Simulation summary

When ZrTaSi (I4/mmm) is calculated with HSE06 hybrid DFT, the density of states within about 0.2 eV of the Fermi level is 0.345 states/eV per atom, the shear modulus (Hill average) is 76.93 GPa, the Young's modulus (Hill average) is 200.3 GPa, the elastic constant C11 is 220.8 GPa, the elastic constant C12 is 187.1 GPa and the elastic constant C13 is 89.81 GPa.
When 1T-TaS2 is calculated with DFT-LDA, the density of states within about 0.2 eV of the Fermi level is 0.453 states/eV per atom and the mean Fermi velocity is 5.756 10⁵ m/s.
We ran r2SCAN meta-GGA on RhPd5 (P4/mmm) ((100)-plane biaxial strain: -2%) and found that its density of states within about 0.2 eV of the Fermi level is 1.835 states/eV per atom, its energy relative to the unstrained cell is 9.815 meV/atom and its mean in-plane stress, positive in tension is -5.260 GPa.
We ran HSE06 hybrid DFT on GeSn4C (Cm) (at 1.5 GPa) and found that its density of states within about 0.2 eV of the Fermi level is 0.097 states/eV per atom.
We ran HSE06 hybrid DFT on LaGe2Al2 (I4/mmm) and found that its density of states within about 0.2 eV of the Fermi level is 0.330 states/eV per atom.
We ran DFT (PBEsol) on EuZn2GaSi (I4mm) (remark: doubtful) and found that its density of states within about 0.2 eV of the Fermi level is 0.874 states/eV per atom.
We ran AM05 on W2B (I4/mcm) and found that its density of states within about 0.2 eV of the Fermi level is 0.577 states/eV per atom.
When HfCoP (P-6m2) is calculated with DFT (PBEsol), the density of states within about 0.2 eV of the Fermi level is 0.569 states/eV per atom, the mean Fermi velocity is 3.849 10⁵ m/s, the shear modulus (Hill average) is 87.24 GPa, the Young's modulus (Hill average) is 228.7 GPa, the elastic constant C11 is 361.2 GPa and the elastic constant C12 is 198.2 GPa.